Computed values

[DFT (PBEsol)] otherwise H-covered Si(110), band of the antisymmetric Ge-H stretch of GeH3 bonded to Ge (2 modes per cell) at the reacting site after the step GeH4(g) → GeH3* + H* (at two bonded surface atoms (bare Ge and bare Ge)), 1.3 nm² cell (remark: the product may have lower forms): intensity-weighted band centre (harmonic) = 2089 cm⁻¹
[DFT (r2SCAN)] Pca2₁ Hf0.5Zr0.5O2 with Y on 6.25% and Ta on 6.25% of the cation sites, uniform switching through the tetragonal structure, (001) film, ε_biax = +2%, one quasirandom Hf14Zr14Y2Ta2O64 cell (remark: not checked against measurements; the tetragonal structure is no minimum here, so the path may pass by others): energy of the switched state relative to the initial state, with the dopant sites unchanged = -4.6 meV per formula unit, ferroelectric polarization P_s along c, half of the total reversal 2P_s = 41.2 μC cm⁻²
[DFT (PBEsol)] Zr3Al in Pm-3m, randomly placed Zr atoms on Al sites, 5.8 per 100 lattice sites, or 23% of the Al sites: DOS at E_F = 1.0 states/(eV atom)
[r2SCAN with a full core hole] amorphous In-Ga-Zn oxide (In:Ga:Zn = 2:1:1), O atom (neighbours Ga at 1.85 Å (which has 4 O), Zn at 1.91 Å (4 O), In at 2.23 Å (5 O), In at 2.24 Å (6 O); 3.13 Å from the defect) at an O vacancy (charge +2; the missing O was bonded to 1 In and 2 Ga; nearest metals Ga at 1.7 Å, Ga at 2.2 Å, In at 2.3 Å, Zn at 3.1 Å and In at 3.3 Å), 1 eV broadening, energy scale calibrated to ZnO's measured peak (remark: not checked against measurements; a learned potential made the glass; includes a lasting rearrangement of the glass): absolute height of the 1st of 5 peaks in the oxygen K-edge absorption spectrum = 0.87 Mb, O K-edge absorption cross section at the 2nd of 5 peaks = 0.99 Mb, oxygen K-edge X-ray absorption cross section at peak 3 of 5 = 0.90 Mb, O K-edge absorption cross section at the 4th of 5 peaks = 0.57 Mb, O K-edge absorption cross section at the 5th of 5 peaks = 0.37 Mb
[ωB97M-V/SMD//B3LYP-D4] B-O bond cleavage in the borosilicate glass cluster model BF2-OSi(OH)3 by HF together with H3PO4 in aqueous solution, associative mechanism, 3 additional explicit waters, preformed etchant complex at 1 mol/L (remark: this method missed its lab check; the change with temperature is unreliable; rough, as its top isn't a saddle): maximum Gibbs energy rise from the reactants or any minimum to a later transition state at 80 °C = 79.7 kJ/mol, log10 k (Eyring, per bond, k in s⁻¹, 80 °C, 1 M preassociated etchant) = 1.1, maximum Gibbs energy rise from the reactants or any minimum to a later transition state at 160 °C = 76.9 kJ/mol, log10 k (Eyring, per bond, k in s⁻¹, 160 °C, 1 M preassociated etchant) = 3.7
[PBE0-D3(BJ) on r2SCAN+rVV10 geometries] amorphous Ta2O5, one Ne atom, at one cell's lowest site, centred 2.82 Å from the nearest atom of the undisturbed glass, closest contact Ne to O 2.83 Å (remark: not checked against measurements; a learned potential made the glass): solution energy E_sol (gas-phase reference, negative = bound) = -0.04 eV
[hybrid DFT (HSE06)] cubic diamond (carbon), Si_{C}–V_{C}, charge 0, spin 1, about D3d symmetry, nucleus: Si with 6 C at 1.98 to 1.99 Å, part of the defect, 1.98 Å from the atom with the most spin: net spin within the atom's Voronoi cell = 0.027 electrons, spin-up minus spin-down s occupation in the atom's PAW sphere = -0.021 electrons, net p-electron spin within the atom's projector augmented-wave sphere = -0.048 electrons, d-orbital spin population in the atom's PAW sphere = 0.095 electrons
[DD-PBE0 on HSE06 geometries] monoclinic HfO2 in P21/c, Lu on Hf's site next to Ti on Hf's site, charge +2, spin 3/2, about C1 symmetry, nucleus: Ti with 7 O at 1.83 to 2.21 Å, part of the defect, 2.12 Å from the atom with the most spin (remark: not checked against measurements): ⁴⁷Ti quadrupolar coupling constant = -35.6 MHz
[RPBE on rescaled r2SCAN geometries] additional H atom in a-Ru37Ta37N26, single model, transition state limiting the easiest long-range path, neighbours Ru (1.68 Å), Ru (1.71 Å), Ta (1.92 Å), ZPE not included (remark: not checked against measurements; for H in metallic glasses such barriers are mostly above the measured ones; a learned potential made the glass): energy barrier to permeation per permeating atom measured from gas-phase H2 = 0.56 eV, diffusion energy barrier = 0.81 eV
[DFT (PBEsol)] cadmium sulfide in No. 186, B4 structure, tensile axis ∥ [0001], uniaxial stress state: true stress at 1% elongation = 0.67 GPa, true stress at 2.5% elongation = 1.72 GPa, true stress at 5% elongation = 3.55 GPa, true stress at 7.5% elongation = 5.46 GPa, true stress at 10% elongation = 7.33 GPa, true stress at 12.5% elongation = 9.06 GPa
[r2SCAN+rVV10] InMe3 adsorbed on α-quartz SiO2(0001) with 9.7 F per nm², coverage 0.70 per nm², intact: net Bader charge of the adsorbate = 0.04 e, adsorption-induced vacuum level shift = -0.01 eV
[LAK ΔSCF on r2SCAN geometries] a-In–Ga–Zn–O with cation ratio In:Ga:Zn = 1:2:1, Ga atom (neighbours O at 1.89, 1.95, 1.99 and 2.00 Å; H at 1.61 Å; nearest metal Zn at 3.04 Å; 1.61 Å from the defect) at interstitial H (charge -1; as H on metal; nearest metals Ga at 1.6 Å, Ga at 2.7 Å, Zn at 2.7 Å, Zn at 3.0 Å and Zn at 3.3 Å) (remark: not checked against measurements; a learned potential made the glass; usually not the lowest form at this charge; without the cell's charged background, about 0.2 eV higher per unit of positive charge): Ga 2p core-level binding energy shift relative to the Ga average in the defect-free film = -0.72 eV
[PBEsol ΔSCF on r2SCAN+rVV10 geometries] uncovered (0001) face of ruthenium, surface Ru atom (bonded to 9 Ru, and to Mo of the adsorbate; 0.1 Å below the adsorbate-free surface's top heavy atom) beside intact adsorbed Mo(NtBu)2(NMe2)2, adsorbed at an areal density of 0.63/nm² (remark: its lab check passed, but had no case like this; partly dissociated, with a bond stretched by over 18%): E_B(Ru 3d5/2) (E_F = 0, calibrated to one experimental line) = 279.79 eV, ruthenium 3d5/2 core-electron binding energy shift (ΔCEBE) from the same level in the substrate = -0.20 eV
[r2SCAN-D4/SMD//B3LYP-D4] oxidation of the Ge–H bond in the SiGe cluster model Ge(GeH3)(SiH3)2–H by H2O2 in aqueous solution, etchant conc. 1 M, single-step oxidation, 3 added explicit H₂O (remark: this method missed its lab check): relative Gibbs energy of the pre-reactive complex (25 °C, separated reactants as zero) = 28.1 kJ/mol, Gibbs free energy of activation from the separated reactants, Ge–O and H–O forming, Ge–H and O–O breaking, H transferred, T = 25 °C = 85.2 kJ/mol, ΔG_PC relative to isolated reactants (T = 25 °C) = -327.4 kJ/mol
[HSE06-D3(BJ)//r2SCAN+rVV10] (0001) surface of β-Si3N4 covered with NH2 (6.0 nm⁻²) and NH (6.0 nm⁻²), reaction N-AlEt2* + N2H4 → N-AlEt(NHNH2)* + C2H6 (co-reactant's ligand exchange; following N-H* + AlEt3 → N-AlEt2* + C2H6; the grafted Al is bonded to one N and two NH2 of the surface), periodic cell with a 1.50 nm² cross section: calculated gap between the highest occupied and lowest unoccupied levels of the unreacted thin slab (surface states included) = 4.41 eV, pre-reaction HOMO level of the slab relative to E_vac = -5.27 eV, slab LUMO energy relative to vacuum before the reaction step = -0.86 eV, calculated HOMO–LUMO gap of the thin slab at the TS (including surface states) = 3.04 eV, calculated E_LUMO − E_HOMO of the thin slab after the step (surface states counted, any volatile product removed) = 4.26 eV, slab HOMO energy vs. vacuum after reaction (any gas-phase product removed) = -5.27 eV
[hybrid DFT (HSE06)] zinc telluride, F_{i} defect, in the most stable geometry along its diffusion pathway (remark: not checked against measurements): Ω_rel for q = -1 with E_F at the valence-band maximum = 3.5 Å³, defect relaxation volume in charge state -1 at E_F = E_CBM = -14.0 Å³
[r2SCAN+rVV10//rev-vdW-DF2] Al(CH3CH(CH2)CH3)3 adsorbed on Al-terminated θ-CuAl2(001) precovered with 1.6 Me-amd per nm², 1.83 nm² cell, Me-amd: N,N'-dimethylacetamidinate (remark: the same calculation in rev-vdW-DF2 missed its lab check on clean surfaces): adsorption energy, with more negative values meaning stronger binding = -1.38 eV
[r2SCAN+rVV10] TiO2/SnO2 superlattice (rutile phase, (101) stacking), 1:3 cation layers per repeat, no external stress (remark: not checked against measurements): E_form from 0.25 rutile-type TiO2 + 0.75 rutile-type SnO2 = 63.7 meV per formula unit
[r2SCAN+rVV10] short-circuited Cr(001)/PbTiO3(001)/Cr(001) capacitor with a tetragonal P4mm film, 16 cation planes thick, ending in TiO2 below and PbO above, bcc Cr strained to fit the film, abrupt single-domain model (remark: not checked against measurements; carriers spilled into the film in r2SCAN+rVV10, so barriers and fields reflect a pinned band edge, not the interface; sensitive to the k-mesh; such voltages were far off in lab checks, mostly with the wrong sign): internal bias voltage at zero displacement field (top minus bottom electron barrier height) = -0.23 V
[DFT (PBEsol)] a-InGaZnO4 surface at a coverage of 6.9 OH/nm², band of the antisymmetric Si-H stretch of SiH2 bonded to two O (one mode per cell) at the reacting site after the step O-SiH2(NEt2)* + H2O → O-SiH2(OH)* + HNEt2 (earlier: SiH2(NEt2)2 binds at O-H and loses NEt2 as HNEt2), lateral cell size 1.2 nm² (remark: one small patch, and a learned potential made the glass; the product may have lower forms): ⟨d⟩ of the stretching bonds = 1.515 angstrom
[optB88-vdW//rev-vdW-DF2] the reaction MoCl4* + SiI3* → MoCl3* + SiClI3* on Mo/Si-terminated tetragonal MoSi2(110) (remark: this method puts whole depositions too far uphill): ΔE_rxn (species adsorbed separately) = 0.82 eV
[ωB97M-V/C-PCM//B3LYP-D4 with no outer waters and a literature proton hydration energy] the aqueous half-reaction [Ni(NH3)(H2O)5]³⁺ + e⁻ ⇌ [Ni(NH3)(H2O)5]²⁺ (remark: the same calculation in ωB97M-V/SMD missed its lab check): standard reduction potential E° versus the standard hydrogen electrode = 4.06 V
[r2SCAN+rVV10] a single Ag adatom at a close-packed step of Ni(100) (remark: this method missed its lab check on metal adatoms): E_ads(step foot) relative to the gas-phase atom (negative = exothermic) = -3.359 eV
[r2SCAN on PBEsol geometries] molybdenum in No. 229, randomly distributed substitutional Rh on Mo sites, c = 3.0/100 per lattice site: DOS at E_F = 0.63 states/(eV atom)
[TASK on r2SCAN geometries] 1.56 at.% Zn-substituted Si (Fd-3m, impurity density 7.7×10²⁰ cm⁻³), non-SOC calculation, ordered array of neutral impurities, host at its undoped r2SCAN lattice constants (remark: not checked against measurements; one dopant per cell can't show mixed charge states): free holes per dopant = 2
[RPBE-D3//r2SCAN+rVV10] HCOOH on the GaN(0001) surface with 3/4 ML OH and 1/4 ML H2O on the top Ga atoms, molecular adsorbate, areal density 0.95 nm⁻² (remark: not checked against measurements; the slab has an unscreened polarization field; the surface is metastable, as it has a lower form): E_ad (negative values indicate attraction to the surface) = -0.63 eV
[ωB97X-D3(BJ)] reactant complex of the gas-phase ligand exchange RhCl3 + Al(N(CH3)2)3 → Rh(N(CH3)2)Cl2 + Al(N(CH3)2)2Cl, S = 0: d(Rh–Cl) for the bond broken by the reaction = 2.26 angstrom, Mayer bond order of the Rh–Cl bond broken in the reaction = 0.94, d(Al–N) for the bond broken by the reaction = 1.81 angstrom, Mayer bond order of the Al–N bond broken in the reaction = 1.06, Rh–N separation for the bond created by the reaction = 2.37 angstrom, Rh-N Mayer bond order (bond formed by the reaction) = 0.25
[DFT (r2SCAN)] self-trapped holes (a peroxide at charge +2) in amorphous In-Ga-Zn oxide (In:Ga:Zn = 2:3:1), on atoms within a few Å of an O site at the top of the valence band, originally bonded to Ga at 1.86 Å, Zn at 1.88 Å, In at 2.06 Å (remark: a learned potential made the glass; not checked against measurements, and a related check on crystals missed; one site in one model; the holes would rather be in the valence band): E_c − ε(2+/0) = 1.59 eV, ε(2+/0) − E_v = -0.05 eV
[DFT (r2SCAN)] monoclinic zirconia, Ca_{Zr}–V_{O}, defect charge 0, O site with CN = 3, host d(O–Zr) = 2.05–2.16 Å (remark: such values missed their lab check): O 1s BE(defective) − BE(pristine), initial state only, single atom, higher-valued of 2 kinds of site at 3.1 Å from the defect centre = 0.22 eV, oxygen 1s initial-state chemical shift in binding energy, referenced to the perfect lattice and averaged over the 2 atoms in the lower-valued of 2 distinct sets lying 3.2 Å from the centre of the defect = -0.45 eV, O 1s BE(defective) − BE(pristine), initial state only, single atom, higher-valued of 2 kinds of site at 3.2 Å from the defect centre = 0.51 eV, defect-induced change in the 1s binding energy of one oxygen atom 3.3 Å from the center of the defect (initial-state model, relative to the perfect crystal) = 0.03 eV, defect-induced change in the 1s binding energy of one oxygen atom 4.1 Å from the center of the defect (initial-state model, relative to the perfect crystal) = 0.04 eV, defect-induced change in the 1s binding energy of one oxygen atom 5.1 Å from the center of the defect (initial-state model, relative to the perfect crystal) = 0.48 eV
[DFT (r2SCAN)] gallium dangling bond bonded to three N with Si substituted for the gallium atom, near the interface of Si3N4 on the polar faces of GaN, depth 0.6 Å in the GaN, Ga-polar (0001) face against Si3N4, interface 1 (remark: one site in one model; not checked against measurements): passivation reaction energy (negative if exothermic) exchanging atoms with Si and α-Ga (Fermi level at mid-gap of GaN) = -0.20 eV
[DFT (r2SCAN)] ZnO (P63mc) at a doping level of 1.2×10²¹ cm⁻³ (2.78% substitution of Zn by Bi), non-SOC calculation, ordered array of neutral impurities, host at its undoped r2SCAN lattice constants (remark: the same calculation in HSE06 missed its lab check): calculated ΔE_g (undoped host, same electron density, jellium background) = -0.025 eV, optical bandgap increase of the undoped host with as many excess electrons in a homogeneous neutralizing background = 1.335 eV, optical mass m_opt with the donors replaced by host atoms and jellium at the same free-electron count = 0.469 m_e, bare plasma energy of the jellium-doped host at the same electron density = 1.86 eV
[hybrid DFT (HSE06)] cubic zinc sulfide, Nb_{Zn} defect: 300 K emission peak width (FWHM) for capture of a CBM electron by the +2 charge state = 0.35 eV